Computed values

## triclinic In$_{4}$Sn$_{3}$O$_{12}$ (P$\bar{1}$), Br in an interstitial position
r2SCAN, against HSE06's band edges results
donor level below the CBM: 0.30 eV
acceptor ionization energy: 2.46 eV
energy separation between the deepest defect level and the nearest band edge: 1.29 eV

## hexagonal Hf$_{5}$Sn$_{3}$ (P6$_{3}$/mcm), (0001) surface
r2SCAN results
remark: on (0001), next to Hf
DFT-r2SCAN reaction barrier for CH$_{4}$ dissociation from the adsorbed molecular precursor: 0.45 eV
dissociative adsorption barrier of gas-phase CH$_{4}$ (r2SCAN): 0.144 eV
r2SCAN dissociative adsorption energy of CH$_{4}$ (adjacent fragments): -1.19 eV
r2SCAN saddle-point energy for CH$_{4}$ dissociation: 0.14 eV